First-principles data

trigonal CoTcCl6 [P-31m], neutral technetium antisite on the chlorine site, 24-atom cell | HSE03 | largest spin moment on one atom 2.637 μB
monoclinic BaThP2O8 [C2/c], neutral thorium vacancy, 48-atom cell | PBE0-1/3 | calculated widest gap near the Fermi level 5.722 eV | calculated gap between filled and empty levels 2.696 eV | net spin moment of the cell 4 μB | largest spin moment on one atom 0.656 μB
tetragonal Ag15In4Sb [P4/mmm], neutral indium vacancy (site 2 of 2), 40-atom cell | r²SCAN | mean outward shift of the defect site's first shell of neighbours -0.050 Å | largest shift of a host atom 0.090 Å
trigonal MgGdAg [P31m], substitutional hafnium on the gadolinium site, 1 in 9 | GGA-PBEsol (remark: not the ground state) | density of states within about 0.4 eV of the Fermi level 1.419 states/eV per atom | spin polarisation near the Fermi level -38.02 % | net spin moment of the cell 58.51 μB | largest spin moment on one atom 7.072 μB
orthorhombic NbWIr2 [Pmmm], neutral tungsten vacancy, 32-atom cell, from the pure elements | r2SCAN+SOC (remark: doubtful: it includes the strain energy of another functional's geometry) | formation energy 2.77 eV
monoclinic NbWPd2Si2 [P21/m] | r²SCAN | density of states within about 0.4 eV of the Fermi level 0.438 states/eV per atom
NaZnHgGaO4 [I-4] | MACE-MPA-0+D3(BJ) (machine-learned potential) | shear modulus (Hill average) 27.06 GPa | Young's modulus (Hill average) 73.88 GPa | highest zone-centre vibration of the computed cell 594.8 cm⁻¹ | energy of mixing from NaHg2GaO4 and NaZn2GaO4 in the I-42m structure -9.724 meV/atom | Poisson's ratio (Hill average) 0.365 | longitudinal speed of sound in a polycrystal 4.500 km/s
15R-SiC [R3m], Zn substituting for Si (site 3 of 5), 1 in 35 | r²SCAN | calculated widest gap near the Fermi level 1.891 eV | calculated gap between filled and empty levels 0.000 eV; vs experimental value: undoped SiC (15R, R3m): band gap = 3.0 eV (indirect)
monoclinic ZrTeS4 [P2/m], freestanding sheet, 4 layers | HISS+SOC | calculated smallest direct gap 1.741 eV | hole mass (harmonic mean over directions) 0.175 m_e
monoclinic TaW5 [C2/m], neutral tungsten vacancy (site 3 of 3), 36-atom cell | HISS | density of states within about 0.4 eV of the Fermi level 0.356 states/eV per atom
rhombohedral Y2Pd6B [R-3m] | PET-MAD-S 1.6 (machine-learned potential) (remark: doubtful) | shear modulus (Hill average) 27.34 GPa | Young's modulus (Hill average) 76.45 GPa | elastic constant C11 159.2 GPa | elastic constant C12 104.5 GPa | elastic constant C13 111.3 GPa | elastic constant C33 152.4 GPa
orthorhombic CuCoNiO4 [Imma], substitutional nitrogen on the oxygen site (next to 1 Co, 1 Cu and 2 Ni), 1 in 16 | GGA-PBEsol | substitution energy 2.47 eV
BaRuIrAs2 [I-4m2], (100) surface, 8.2 Å film | HISS | density of states within about 0.2 eV of the Fermi level 0.314 states/eV per atom
hexagonal LaYNi4Sn2 [P-6m2] | vdW-DF | density of states within about 0.2 eV of the Fermi level 0.725 states/eV per atom
tetragonal IrCuO4(110) surface [I41md], 4.4 Å film | HISS (remark: doubtful) | calculated band gap 0.23 eV
cubic Mg2AuAg(110) surface [Fm-3m], 18.5 Å film | HSE | density of states within about 0.2 eV of the Fermi level 0.270 states/eV per atom